DFT results

compound  space group  functional  result
Sc3Mo8N16  P63/mmc, No. 194  r2SCAN meta-GGA  shear modulus 168 GPa; Young's modulus 424 GPa
Na2InGaGe4N8  P1, No. 1  r²SCAN+rVV10  magnetic moment 0.0 μB/atom
GaVCl3  R3c, No. 161  r²SCAN+rVV10  volume 23 Å³/atom
GeO2  Cm  r2SCAN meta-GGA  magnetic moment 0.0 μB/atom
KBF4  P213, No. 198  HSE06 hybrid DFT  theoretical band gap 10.2 eV
Li4CaGd2Al2N6  C2/m, No. 12  r2SCAN meta-GGA  energy above competing phases 63 meV/atom
PbMg39O40  Fmmm, No. 69  the study of doping limits (r²SCAN, against HSE06's band edges)  n-type doping limit below the conduction-band bottom 4.28 eV
TlLaSc7In7F48  R3, No. 146  r²SCAN0  formation energy -3.6 eV/atom